{"compound": "Ba3Ag4", "space_group": "Immm", "method": "r2SCAN+rVV10", "volume [Å³/atom]": 32.9}
{"compound": "YScSi", "space_group": "I4/mmm", "method": "PBEsol", "remark": "the magnetic order is undecided", "largest atomic moment [μB]": 0.10, "magnetisation [T]": 0.07, "size of the spin polarisation at Fermi level [%]": 9, "lead of parallel spins over the best other order [meV per magnetic atom]": 2}
{"compound": "potassium triniobate (KNb3O8)", "space_group": "No. 63", "method": "HSE06", "calculated least direct gap [eV]": 4.26}
{"compound": "InYP2", "space_group": "No. 156", "method": "r2SCAN+rVV10", "calculated band gap [eV]": 1.01}
{"compound": "MoScBaRbO6", "space_group": "No. 216", "method": "r2SCAN", "formation energy [eV/atom]": -2.84}
{"compound": "CsSe4S5", "space_group": "No. 2", "method": "r2SCAN+rVV10", "calculated band gap [eV]": 1.34}
{"compound": "(01-11)-oriented Al3O7P surface", "space_group": "No. 160", "method": "r2SCAN", "remark": "may be polar", "surface energy [J/m2]": 1.89}
{"compound": "Si3O11P2", "space_group": "No. 2", "method": "r2SCAN+rVV10", "magnetic moment [μB/atom]": 0.00}